Calculated properties

At the HSE06 level, La3BiTe6 (#36) shows a calculated smallest direct gap of 1.11 eV, a calculated band gap including spin-orbit coupling of 0.74 eV and a calculated minimum direct band gap with spin-orbit coupling of 0.86 eV.
At the HSE06 level, NaClO2 (#15) shows a calculated smallest direct gap of 4.30 eV and a calculated band gap including spin-orbit coupling of 4.30 eV.
At the r2SCAN+rVV10 level, C34H32N2O4 (#2) shows a calculated smallest direct gap of 1.97 eV.
At the HSE06 level, Cs3K3CaBr8 (#166) shows a calculated smallest direct gap of 5.58 eV, a calculated band gap including spin-orbit coupling of 5.41 eV and a calculated minimum direct band gap with spin-orbit coupling of 5.41 eV.
According to HSE06, C7H3ClN4 (P21/c) has a calculated smallest direct gap of 2.72 eV and a calculated band gap including spin-orbit coupling of 2.72 eV.
At the r2SCAN level, Na2Sc2TiSe6 (C2/m) shows a calculated smallest direct gap of 0.97 eV.
At the HSE06 level, ordered Rb0.2K0.8Br (#71) shows a calculated smallest direct gap of 5.63 eV, a calculated band gap including spin-orbit coupling of 5.46 eV and a calculated minimum direct band gap with spin-orbit coupling of 5.46 eV.
According to HSE06, Na4Be3O5 (#15) has a calculated smallest direct gap of 5.13 eV and a calculated band gap including spin-orbit coupling of 5.00 eV.
According to HSE06, Cd2PAt (#122) has a calculated smallest direct gap of 1.50 eV, a calculated band gap including spin-orbit coupling of 1.06 eV and a calculated minimum direct band gap with spin-orbit coupling of 1.06 eV.
According to r2SCAN+rVV10, C14H42CdN4O16 (#5) has a calculated smallest direct gap of 5.19 eV.
At the HSE06 level, Sr2LuSbO6 (#148) shows a calculated smallest direct gap of 5.71 eV, a calculated band gap including spin-orbit coupling of 5.53 eV and a calculated minimum direct band gap with spin-orbit coupling of 5.72 eV.
At the HSE06 level, KGdTe2O8 (#63) shows a calculated smallest direct gap of 3.77 eV and a calculated band gap including spin-orbit coupling of 3.42 eV.
According to r2SCAN+rVV10, AgInCl5 (#15) has a calculated smallest direct gap of 0.67 eV.
At the HSE06 level, CaNbO4 (#2) shows a calculated smallest direct gap of 4.75 eV and a calculated band gap including spin-orbit coupling of 4.70 eV.
At the HSE06 level, TbErCl6 (#5) (remark: 4f levels left out) shows a calculated smallest direct gap of 6.09 eV.
According to HSE06, Cs2NiH6 (#225) has a calculated smallest direct gap of 4.50 eV and a calculated band gap including spin-orbit coupling of 4.42 eV.
At the HSE06 level, K3Cu2Cl9 (#164) shows a calculated smallest direct gap of 1.30 eV.
At the GW (G0W0 from r2SCAN) level, alpha-SnWO4 shows a calculated smallest direct gap of 2.63 eV, a spectral weight of the quasiparticle peak at the VBM of 0.77, a QP weight at the CBM of 0.77, a calculated band gap including spin-orbit coupling of 2.52 eV and a calculated minimum direct band gap with spin-orbit coupling of 2.54 eV. Measurements on SnWO4 (Pnna) find a band gap of 1.7 eV (α, approximate). Measurements on SnWO4 (β (cubic), P213) find a band gap of 2.7 eV (direct, approximate).
According to HSE06, ordered Rb0.5Li0.5SrBr3 (#146) has a calculated smallest direct gap of 5.72 eV, a calculated band gap including spin-orbit coupling of 5.57 eV and a calculated minimum direct band gap with spin-orbit coupling of 5.57 eV.
According to HSE06, CsSb2Se4 (#2) has a calculated smallest direct gap of 1.95 eV, a calculated band gap including spin-orbit coupling of 1.55 eV and a calculated minimum direct band gap with spin-orbit coupling of 1.90 eV.
According to HSE06, C6H14ClNO5 (P21) has a calculated smallest direct gap of 7.43 eV and a calculated band gap including spin-orbit coupling of 7.40 eV.
At the HSE06 level, Cs2U3WO12 (#12) shows a calculated smallest direct gap of 2.91 eV.
According to HSE06, BaSe (#221) has a calculated smallest direct gap of 2.25 eV and a calculated band gap including spin-orbit coupling of 2.04 eV. As measured, BaSe (Fm-3m) has a band gap of 3.7 eV. As measured, BaSe (phase not stated) has a smallest direct gap of 3.66 eV (2 K, at X).
According to HSE06, C11H10Cl2N2 (#9) has a calculated smallest direct gap of 3.75 eV and a calculated band gap including spin-orbit coupling of 3.75 eV.